DFT results

* AsInTeZn(11$\bar{2}$0) surface (R3m), 10.7 Å thick layer: optB86b-vdW (remark: doubtful: it includes the strain energy of another functional's geometry) surface energy σ 0.53 J/m^2
* UPdIn (P-62m), (10-10) surface, 6.2 Å film: r2SCAN+SOC work function φ 3.15 eV
* Hf$_5$Si$_3$ (P6$_3$/mcm), substitutional Ru on the Si site, 1 of 12 replaced: optB86b-vdW (remark: doubtful: it includes the strain energy of another functional's geometry) substitutional energy 1.57 eV
* Mg$_{15}$Sb (P$\bar{6}$m2), neutral Mg-site vacancy (site 5 of 5), antimony-rich, 48 atoms/cell: r2SCAN+rVV10 (remark: doubtful: it includes the strain energy of another functional's geometry) formation energy 0.76 eV
* Ge$_3$Y$_5$ (P6$_3$/mcm), substitutional Zr on the Y site (8-fold site), 1 of 20 replaced: DFT-r2SCAN density of states within about 0.4 eV of the Fermi energy 0.574 states/eV per atom
* AsSe$_3$Ti$_3$(0001) surface (P6$_3$/m), 7.0 Å thick layer: DFT-HSE06 (remark: doubtful: this k-mesh is coarse for a metal) E$_{vac}$ − E$_{VBM}$ 4.77 eV
* Ti3Sn (Cmcm), (010) surface, 10.4 Å film: HSEsol calculated bandgap 0.00 eV
* CuIr$_2$Zn$_5$ (I4/mmm), neutral Cu-on-Zn antisite defect (next to 4 Ir and 8 Zn), pure-element reservoirs, 32-atom supercell: MACE-MPA-0 (machine-learned potential) formation energy -0.02 eV
* La2ZnPtO6 (R-3), (11-20) surface, 5.7 Å film: HISS+SOC calculated bandgap 2.84 eV
* SrAl$_4$O$_7$ (strontium dialuminate) (C2/c): r2SCAN+rVV10 ΔH$_f$ -3.35 eV per atom
* Au2Cu (I4/mmm), Ga substituting for Au, 1 in 18: DFT-r2SCAN unit cell dimension a 2.917 Å, c-axis length 10.90 Å, doped-site bond distance d$_{avg}$, averaged over the 12 nearest neighbours 2.797 Å, volumetric strain based on volume per atom -0.575 %
* NiCuIn3 (P3m1), Ge substituting for In (next to 3 Cu, 6 In and 2 Ni), 1 in 18: DFT-HSE06 substitutional energy 0.58 eV
* C$_3$Cu$_2$S$_3$ (P$\bar{1}$), substitutional Si on the C site (site 3 of 3), 1 of 12 replaced: DFT-PBEsol density of states within about 0.4 eV of the Fermi energy 0.227 states/eV per atom
* F$_6$Fr$_2$RhTl (Fm$\bar{3}$m): TM (remark: doubtful: it includes the strain energy of another functional's geometry) ΔH$_f$ -2.25 eV per atom
* Mo$_5$S$_3$Se$_7$ (Cm), two-dimensional structure, 2-layer stack: DFT-r2SCAN calculated bandgap 1.26 eV
* Hf$_3$In$_2$Ir$_2$PdZn (Amm2): WC density of states within about 0.4 eV of the Fermi energy 0.488 states/eV per atom